r2SCAN meta-GGA gives K1 Li1 Nb2 O4 (#164) an E_form of -2.5 eV/atom.

r2SCAN meta-GGA gives Ba1 Li1 Pd1 (#129) a density of 5.32 g cm⁻³, an energy relative to competing phases of 6 meV atom⁻¹, an E_coh per atom of 2.97 eV/atom and a density of states at the Fermi energy of 0.46 per eV per atom.

r2SCAN meta-GGA gives ReO3-type CaHfF6 a calculated band gap of 8.2 eV.

r2SCAN+rVV10 gives the Ba1 Pt3 Sr2(0 1 0) surface (#63) a surface energy of 0.7 J/m².